Simulation summary

crystal, symmetry, functional, ε2^inter(0.5 eV), ε2^inter(0.75 eV), ε2^inter(1 eV), ε2^inter(1.25 eV), ε2^inter(1.5 eV), ε2^inter(2 eV)
LaScGe, P4/nmm, r²SCAN, 15, 17, 17, 13, 13, 17
YIrAsO, P4/nmm, r²SCAN, 0.08, 2.0, 4.0, 5.6, 5.3, 5.7